Zr4TiVN6 (Amm2)
functional: DFT-r2SCAN
formation energy per atom: -1.72 eV atom⁻¹

PbPtO3 (Cmcm)
functional: GW (G₀W₀@r2SCAN)
computed minimum direct energy gap: 1.630 eV

Ru3Ag2NiAl2 (P4/mmm)
functional: DFT-PBEsol
density of electronic states g(E) within roughly 0.2 eV on either side of the Fermi level: 1.064 states/eV per atom
near-EF spin polarization: -1.42 %
largest local magnetic moment (spin contribution): 1.133 Bohr magnetons

Ti5Ru3 (Im-3m)
functional: WC
formation energy per atom: -0.53 eV atom⁻¹